Simulation summary

Compound; Space group; System; Method; Result
ordered Ge0.25Si0.75 (1 1 0) surface; Pmma, No. 51; 4.1 Å thick hydrogen-passivated film; DFT-PBEsol; CBM depth below vacuum 3.14 eV
TaNbCN; R3m; Cl substituting for C, 1 in 7; DFT (LDA); "a 3.149 Å; lattice parameter c 15.41 Å; doped-site bond distance d_avg, averaged over the 6 nearest neighbours 2.533 Å; relative change in volume per atom 3.159 %"